First-principles data

structural model 3 of SiO2 on (001)-oriented Si, O atom (bonded to 2 Si at 1.61 to 1.64 Å with an angle of 164°; 4.3 Å from the defect's centre; 0.6 Å into the amorphous SiO2 from the interface) at a Si vacancy with added 2 H (charge +2; 2.9 Å into the Si from the interface) in a stack by HSE (remark: one small model of the interface; atoms move off their sites) => net charge on O from ground-state IAO population analysis -0.89 e
o-Hf0.5Zr0.5O2(100) on a-SiO2, O atom (bonded to 1 Si at 1.62 Å, 1 Hf at 2.10 Å and 1 Zr at 2.42 Å; 3.1 Å from the defect's centre; at the interface) at an O vacancy with added 2 H (charge 0; 0.9 Å into the orthorhombic Hf0.5Zr0.5O2 from the interface) in a stack by HSE (remark: one small model of the interface; the alloy is an ordered stand-in) => net charge on O from ground-state IAO population analysis -0.86 e
amorphous SiO2 on an amorphous InGaZnO4 substrate, O atom (bonded to 1 O at 1.30 Å and 1 In at 2.37 Å with an angle of 121°; bonded to the added O; 3.8 Å into the amorphous InGaZnO4 from the interface) at interstitial O (charge +1; spin moment 1 μB; 2.7 Å into the amorphous InGaZnO4 from the interface) in a stack by HSE (remark: one small model of the interface; includes a wider rearrangement of the stack) => net charge on O from ground-state IAO population analysis -0.25 e
SiO2/Si3N4 stack, O atom (bonded to 1 Si at 1.64 Å and 1 As at 1.83 Å with an angle of 110°; bonded to the added As; 0.9 Å into the amorphous Si3N4 from the interface) at a Si dangling bond (backed by two N and one O) with As in place of the Si (charge -1; spin moment 1 μB; 0.1 Å into the amorphous Si3N4 from the interface) in a stack by HSE (remark: one small model of the interface) => net charge on O from ground-state IAO population analysis -0.87 e